Simulation summary

crystal  space group  system  method  remark  ρλ product along [001] [10⁻¹⁶ Ω m²]
trigonal Ag-Zn-Ga compound Ag2ZnGa2  P-3m1  -  GGA-PBEsol  -  13.16
tetragonal La2CoCuC (lanthanum cobalt copper carbide)  P4/mmm  -  r²SCAN  -  12.88
hexagonal LaAgSb (lanthanum silver antimonide)  P63/mmc  -  GGA-PBEsol  -  12.29
hexagonal Ti-Ni-Sn compound TiNiSn  P63/mmc  -  r²SCAN  -  4.105
tetragonal Mg-W-Cu compound Mg2WCu3  P4/mmm  using the Mg2WRh3 cell parameters  GGA-PBEsol  -  15.14
YGa2Si2  P-3m1  -  r²SCAN  doubtful  40.62
tetragonal Zn2SrGeSi  I4mm  -  r²SCAN  -  40.88
AuPd  I41/amd  -  GGA-PBEsol  -  16.47